Simulation summary

* ordered Mg0.25Cd0.25Zn0.5O (P3m1, No. 156): SevenNet-0+D3(BJ) (machine-learned potential) heat of formation -1.66 eV per atom
* As4 Mg3 Y2 (P-43m, No. 215): MACE-MPA-0 (machine-learned potential) cell volume per atom 29.5 Å³ per atom
* Co1 La1 Mn1 Si2 (I-4m2, No. 119): GGA-PBEsol crystallographic density Dx 6.458 g/cm³, mean NN distance 2.458 Å, a-axis length 4.031 Å, unit cell dimension c 9.779 Å, average nearest-neighbor distance at the 18-coordinate La site 3.205 Å
* Mo1 Pb2 (I4/mmm, No. 139): GGA-PBEsol electronic density of states at the Fermi level N(EF) 0.636 states/eV per atom, average band velocity magnitude at EF 4.080 10⁵ m/s
* F6 Ta1 Zr1 (Fm-3m, No. 225): GGA-PBEsol electronic density of states near the Fermi level (within about 0.4 eV) 0.734 states/eV per atom
* Al2 O6 Pb1 Ti1 (P4/mmm, No. 123): MACE-MPA-0 (machine-learned potential) Voigt–Reuss–Hill shear modulus 84.57 GPa, Young's modulus (Voigt–Reuss–Hill average) 217.4 GPa, elastic stiffness coefficient c11 274.5 GPa, elastic stiffness coefficient c12 144.8 GPa, elastic stiffness coefficient c13 105.7 GPa, elastic stiffness coefficient c33 264.5 GPa
* ordered Ta0.5Nb0.5N (P-6m2, No. 187): PBE+rVV10L heat of formation -1.21 eV per atom
* ordered Ta0.375Nb0.625N (Pm, No. 6), pressurized to 16 GPa: PET-OMAD-S (machine-learned potential) cell volume per atom 10.0 Å³ per atom
* ordered AlP0.5Sb0.5 (P4/mmm, No. 123): GGA-PBE theoretical energy gap 0.00 eV
* O6 Pb2 Sc1 Ta1 (P4/mmm, No. 123): r²SCAN cell volume per atom 13.5 Å³ per atom
* ordered Sn0.5Ge0.5 (C2/m, No. 12), +4.5% biaxial strain parallel to (010), zero out-of-plane strain: PET-OMat-S (machine-learned potential) (remark: without LO-TO splitting) ω_max(Γ) 148 cm^-1
* Ag3 Cu2 Ni1 Sn2 (Pm, No. 6), under biaxial strain of +4.5% in the (001) plane: PET-OMat-S (machine-learned potential) strain energy 20.26 meV atom⁻¹, average of the two in-plane principal stresses (tension taken as positive) 4.311 GPa
* bcc Ta: LAK electronic density of states near the Fermi level (within about 0.2 eV) 1.246 states/eV per atom, average band velocity magnitude at EF 5.860 10⁵ m/s
* Co2 Fe1 Pt1 (P-6m2, No. 187): GGA-PBEsol heat of formation 0.07 eV per atom
* V2SiGe (Pmmm): PET-OMAD-S (machine-learned potential) Voigt–Reuss–Hill shear modulus 72.57 GPa, Young's modulus (Voigt–Reuss–Hill average) 190.6 GPa
* Cd1 H2 O2, sheet: rSCAN electron affinity 1.84 eV